tetragonal W₂Cu₅Pt₇Ni₂ [I4̄2m]
functional: WC
mean density of states in a window of roughly ±0.4 eV centred on EF: 0.744 states/eV per atom

CoNiAgAl3 [P4mm]
functional: DFT (PBEsol)
mean density of states in a window of roughly ±0.4 eV centred on EF: 0.394 states/eV per atom
spin polarization near EF: 5.90 %
maximum atom-resolved spin moment: 0.451 Bohr magnetons
relative energy taking the I4/mmm atomic ordering with 100% unlike-species pairs as zero: -13.72 meV atom⁻¹

tetragonal La₃Co₂N₆ [I4/mmm]
functional: r2SCAN meta-GGA
mean density of states in a window of roughly ±0.4 eV centred on EF: 0.533 states/eV per atom
spin polarization near EF: -49.04 %
maximum atom-resolved spin moment: 0.807 Bohr magnetons

triclinic Cd₆TeSe₅ [P1]
functional: DFT (PBEsol)
mean density of states in a window of roughly ±0.4 eV centred on EF: 0.071 states/eV per atom

orthorhombic Ti₃Co₃IrAl [C222₁]
functional: EV93
mean density of states in a window of roughly ±0.4 eV centred on EF: 0.578 states/eV per atom
spin polarization near EF: 59.75 %
maximum atom-resolved spin moment: 1.148 Bohr magnetons

trigonal NbW₃S₇Te [P3m1]
functional: HSE06+D3(BJ)
mean density of states in a window of roughly ±0.4 eV centred on EF: 0.176 states/eV per atom

orthorhombic BaMgCdGa₂ [F222]
functional: DFT (PBEsol)
mean density of states in a window of roughly ±0.4 eV centred on EF: 0.467 states/eV per atom

trigonal InAl₂NSb₂ [P3m1], fixed InAl₂NAs₂ cell
functional: DFT (PBEsol)
mean density of states in a window of roughly ±0.4 eV centred on EF: 0.369 states/eV per atom

UCo2Si2 [Fmmm]
functional: r2SCAN meta-GGA
mean density of states in a window of roughly ±0.4 eV centred on EF: 0.670 states/eV per atom
spin polarization near EF: 17.06 %
maximum atom-resolved spin moment: 2.107 Bohr magnetons